We ran SevenNet-l3i5+D3(BJ) (machine-learned potential) on Lu2Zr2O7 [C2/m] and found that its formation energy per atom is -3.45 eV atom⁻¹. When CdSn3Se4 [R-3m] is calculated with PET-OMAD-S (machine-learned potential), the formation energy per atom is -0.45 eV atom⁻¹.